Simulation summary

1. the gas-phase reaction Al(N(CH3)2)2(acac) → Al(CH3C(O)CHC(CH2)O)(N(CH3)2) + HN(CH3)2, acac: acetylacetonate: PBE0-D3(BJ) imaginary frequency of the transition state (magnitude) 1336 cm^-1, C–H distance in the transition state, breaking bond 1.365 angstrom, Al–N distance in the transition state, breaking bond 1.904 angstrom, N-H bond length in the transition state (forming bond) 1.454 angstrom
2. gas-phase reaction AlEt2Cl + NH3 → AlEtCl(NH2) + C2H6: PBE0-D3(BJ) imaginary frequency of the transition state (absolute value) 1444 cm^-1, d(N-H) of the breaking bond in the transition state 1.330 angstrom, d(Al-C) of the breaking bond in the transition state 2.150 angstrom, forming C-H bond length in the transition state 1.440 angstrom, forming Al-N bond length in the transition state 1.902 angstrom
3. gas-phase reaction PtMe2(cod) + NH3 → PtMe(NH2)(cod) + CH4, cod: 1,5-cyclooctadiene: PBE0-D3(BJ) imaginary frequency of the transition state (absolute value) 1537 cm^-1, d(N-H) of the breaking bond in the transition state 1.299 angstrom, d(Pt-C) of the breaking bond in the transition state 2.492 angstrom, forming C-H bond length in the transition state 1.408 angstrom, forming Pt-N bond length in the transition state 2.172 angstrom
4. gas-phase reaction Sb(NEtMe)3 + NH3 → Sb(NH2)(NEtMe)2 + HNEtMe: PBE0-D3(BJ) imaginary frequency of the transition state (absolute value) 972 cm^-1, d(N-H) of the breaking bond in the transition state 1.387 angstrom, d(Sb-N) of the breaking bond in the transition state 2.219 angstrom, forming N-H bond length in the transition state 1.199 angstrom, forming Sb-N bond length in the transition state 2.452 angstrom
5. gas-phase reaction Y(NHMe)3 → YH(NHMe)2 + HN=CH2: PBE0-D3(BJ) imaginary frequency of the transition state (absolute value) 230 cm^-1, d(C-H) of the breaking bond in the transition state 2.472 angstrom, d(Y-N) of the breaking bond in the transition state 2.419 angstrom, forming Y-H bond length in the transition state 2.077 angstrom
6. gas-phase reaction SnI4 + H2O → SnI3(OH) + HI: PBE0-D3(BJ) imaginary frequency of the transition state (absolute value) 414 cm^-1, d(O-H) of the breaking bond in the transition state 1.223 angstrom, d(Sn-I) of the breaking bond in the transition state 3.885 angstrom, forming I-H bond length in the transition state 1.872 angstrom, forming Sn-O bond length in the transition state 2.045 angstrom
7. gas-phase reaction Zr(MeCp)2Me(OMe) + HF → Zr(MeCp)2MeF + MeOH: PBE0-D3(BJ) imaginary frequency of the transition state (absolute value) 173 cm^-1, d(F-H) of the breaking bond in the transition state 1.064 angstrom, d(Zr-O) of the breaking bond in the transition state 2.105 angstrom, forming O-H bond length in the transition state 1.275 angstrom, forming Zr-F bond length in the transition state 2.581 angstrom
8. gas-phase reaction TeH(NEt2) → TeH(NHEt) + C2H4: PBE0-D3(BJ) imaginary frequency of the transition state (absolute value) 1370 cm^-1, d(C-H) of the breaking bond in the transition state 1.640 angstrom, d(N-C) of the breaking bond in the transition state 1.538 angstrom, forming N-H bond length in the transition state 1.172 angstrom